[MACE-MPA-0 (machine-learned potential)] NbMo4Pt2Cu in P-4m2, tetragonal, point defect Pd_Cu, 1 in 4: substitutional energy = -0.5 eV